Calculated properties

| Crystal | Space group | System | Theory | Remark | Result |
|---|---|---|---|---|---|
| HfNI | R-3m | - | r2SCAN + spin-orbit coupling | The undoped crystal's own electrons and holes change the coefficient by 10 μV/K or more up to 10¹⁸ per cm³ at 900 K, and the second set's often at heavier doping and lower temperature too. Those values hang on the gap, and on giving electrons and holes the same relaxation time. r2SCAN usually makes a gap too narrow. HSE06 gives these bands a gap of 1.32 eV | intrinsic carrier conc. (T = 600 K) 3.1e+16 cm^-3; intrinsic carrier conc. (T = 900 K) 8.1e+17 cm^-3 |
| Cd2Sb2O7 | Fd-3m | - | r²SCAN | - | electron polaron coupling constant α 1.23; polaron binding energy for electrons 73 meV; e⁻ polaron eff. mass 0.29 m0; average ħω_LO 58 meV |
| NaC2O2 | P21/c | - | r²SCAN | - | frequency of the highest phonon mode 1827 cm⁻¹; mean phonon frequency 587 cm⁻¹; Debye temperature from the mean lattice vibrational frequency 1127 K; largest phonon DOS gap 398 cm⁻¹; ZPVE 109.2 meV per atom; cv at 298 K 0.972 J/g·K |
| BiB2O4F | P32 | electrons | HSE06 + spin-orbit coupling | - | Seebeck coefficient α for a doping density of 1e+18/cm³ at 300 K -685 μV/K; Seebeck coefficient α for a doping density of 1e+19/cm³ at 300 K -487 μV/K; Seebeck coefficient α for a doping density of 1e+20/cm³ at 300 K -289 μV/K; Seebeck coefficient α for a doping density of 1e+21/cm³ at 300 K -97 μV/K |
| Cs2CaTa6Cl18 | R-3 | - | r²SCAN | - | electronic dielectric constant 3.97; ε0 − ε∞ 2.66; optical refractive index 1.99; double refraction 0.006; reflectivity below the band gap 0.110; high-frequency polarizability α∞ 80.6 Å³ per formula unit |
| CuNiSbS3 | P212121 | holes | HSE06 + spin-orbit coupling | - | Seebeck coefficient α for a doping density of 1e+18/cm³ at 600 K 683 μV/K; Seebeck coefficient α for a doping density of 1e+19/cm³ at 600 K 485 μV/K; Seebeck coefficient α for a doping density of 1e+20/cm³ at 600 K 291 μV/K; Seebeck coefficient α for a doping density of 1e+21/cm³ at 600 K 126 μV/K |
| Ba2La2NiTe2O12 | R-3 | T/K = 300 | r2SCAN+U | - | cutoff frequency for 50% of the phonon heat transport 52 cm⁻¹; cutoff frequency for 90% of the phonon heat transport 109 cm⁻¹ |
| NH4VO2(SO4)·3H2O | P21 | hole carriers | r2SCAN + spin-orbit coupling | The holes are so heavy that they may hop rather than move in bands, which the calculation assumes | peak τ-scaled power factor σS²/τ at 300 K 2.0 ×10¹⁰ W/(m K² s); peak τ-scaled power factor σS²/τ at 600 K 1.9 ×10¹⁰ W/(m K² s); peak τ-scaled power factor σS²/τ at 900 K 2.0 ×10¹⁰ W/(m K² s) |
| BaAl2Te2Se2 | Cccm | - | HSE06 | - | electronic dielectric constant 5.41; optical refractive index 2.33; double refraction 0.269; reflectivity below the band gap 0.159; high-frequency polarizability α∞ 32.0 Å³ per formula unit |
| In2Cr3F8 | P-1 | - | r2SCAN+U+rVV10 | - | computed band gap 1.67 eV |
| Mg2SeS | P3m1 | - | r²SCAN | - | total (electronic + ionic) dielectric constant 6.6 |
| Hf2Pt2GaSb | I-42d | electrons as charge carriers | HSE06 + spin-orbit coupling | - | Seebeck coefficient α for a doping density of 1e+18/cm³ at 900 K -687 μV/K; Seebeck coefficient α for a doping density of 1e+19/cm³ at 900 K -506 μV/K; Seebeck coefficient α for a doping density of 1e+20/cm³ at 900 K -311 μV/K; Seebeck coefficient α for a doping density of 1e+21/cm³ at 900 K -137 μV/K |
| Ga5P3Te2S | Pmm2 | - | r²SCAN | - | total (electronic + ionic) dielectric constant 11.9 |
| Sn3Se2S2 | C2/m | - | r2SCAN+rVV10 | - | energy above hull (E_hull) 44 meV per atom; cohesive energy of the solid 3.59 eV/atom; mass per unit volume 4.92 g/cc; ΔHf (incl. SOC) -0.445 eV/atom |
| SrMn2F6 | P-31m | - | HSE06 | - | electronic dielectric constant 2.10; optical refractive index 1.45; double refraction 0.029; reflectivity below the band gap 0.034; high-frequency polarizability α∞ 8.82 Å³ per formula unit |
| ScCuGe | P-62m | - | r²SCAN | - | average on-site force constant of Sc 129 N/m; average on-site force constant of Cu 79 N/m; average on-site force constant of Ge 153 N/m |
| Mg2Rh5AlB2 | P4/mbm | - | r2SCAN + spin-orbit coupling | The undoped crystal's own electrons and holes change the coefficient by 10 μV/K or more up to 10²¹ per cm³ at 300 K, up to 10²¹ at 600 K and up to 10²¹ at 900 K, and the second set's often at heavier doping and lower temperature too. Those values hang on the overlap, and on giving electrons and holes the same relaxation time. r2SCAN can close a real gap | intrinsic S at T = 300 K (DOS scattering model) 7 μV/K; intrinsic S at T = 600 K (DOS scattering model) 9 μV/K; intrinsic S at T = 900 K (DOS scattering model) 13 μV/K |
| NbPt3 | Pmmn | at 600 K | r²SCAN | metallic, and in good metals electrons carry most of the heat; the lattice part leaves out scattering by electrons, so may be too high | phononic part of the thermal conductivity for heat flow along the crystallographic a axis 2.4 W/m·K; b-axis lattice thermal conductivity 2.6 W/m·K; lattice part of the thermal conductivity along c 2.0 W/m·K |
| Ba2GaMoO6 | I4/mmm | - | r2SCAN+U | - | one-dimensional rms displacement of Ba atoms at 0 K 0.033 Å; one-dimensional rms displacement of Ga atoms at 0 K 0.037 Å; one-dimensional rms displacement of Mo atoms at 0 K 0.030 Å; one-dimensional rms displacement of O atoms at 0 K 0.057 Å |
| Hg2BeTe3 | Cmc21 | hole carriers | HSE06 + spin-orbit coupling | - | Seebeck coefficient α for a doping density of 1e+18/cm³ at 600 K 488 μV/K; Seebeck coefficient α for a doping density of 1e+19/cm³ at 600 K 299 μV/K; Seebeck coefficient α for a doping density of 1e+20/cm³ at 600 K 149 μV/K; Seebeck coefficient α for a doping density of 1e+21/cm³ at 600 K 43 μV/K |
| AgBiO2 | P21/m | T/K = 300 | r2SCAN+rVV10 | - | cutoff frequency for 50% of the phonon heat transport 34 cm⁻¹; cutoff frequency for 90% of the phonon heat transport 131 cm⁻¹ |
| Sc2Te3 (scandium(III) telluride) | C2/m | T/K = 300 | r2SCAN+rVV10 | - | third- to second-order force ratio F3/F2 in percent at classical thermal displacements 19; 4ph percentage of the scattering rate of heat-carrying modes 5; coherence contribution to lattice thermal conductivity in percent 4 |
| ScCrO3 | Pnma | - | r2SCAN+U and HSE06 | - | maximum polar-mode LO frequency ωLO 798 cm⁻¹ |
| SrMnN2 | P21/c | T/K = 300 | r²SCAN | - | phononic part of the thermal conductivity for heat flow along the crystallographic a axis 2.7 W/m·K; b-axis lattice thermal conductivity 2.3 W/m·K; lattice part of the thermal conductivity along c 2.4 W/m·K |